Computed values

N(S) in orthorhombic GaAgS₂ (site 4a at 0.06 0.61 0.65) was studied in DFT-HSE06, where its ε(0/−1) − Ev equals 0.63 eV and its Ec − ε(0/−1) equals 1.76 eV.

Be on In's site next to Sn on In's site in zinc-blende InP [F-43m] was studied in DFT-HSE06, where its total magnetic moment in charge state 0 equals 0 μ_B.

Within DFT-r2SCAN, Al and Sn on each other's sites in Sn₂AlBa₂ [C2/m, monoclinic] (charge: 0) is found to have a formation energy of a pair of neighbouring anti-site defects of 0.16 eV.

N(Se) in HgCu₂SiTe₂Se₂ [C2, monoclinic] (in the growth that favours it most) was studied in r2SCAN+rVV10 with HSE06 band edges, where its formation energy in the 0 charge state with the Fermi level at the valence band maximum equals 3.31 eV and its formation energy in the -1 charge state with the Fermi level at the valence band maximum equals 3.33 eV.